Computed values

## ZrSiS4 (space group P2/m)
DFT-LDA results
remark: doubtful: it includes the strain energy of another functional's geometry
excess enthalpy over a mechanical mixture of P-3m1 SiS2 and P-3m1 ZrS2: 133.5 meV per atom